hexagonal La2O3 (P-3m1), Hf on La's site next to a vacancy of La, charge -1, spin 1/2, about C1 symmetry, nucleus: La with 8 O at 2.38 to 2.89 Å, 2.79 Å from the atom with the most spin by DD-PBE0 on HSE06 geometries (remark: this charge is never the stable one; not fully relaxed; the isotropic part lacks core polarization) => isotropic hyperfine constant a_iso of ¹³⁹La -17.5 MHz, anisotropic ¹³⁹La hyperfine coupling constant b (A∥ = a + 2b) -1.26 MHz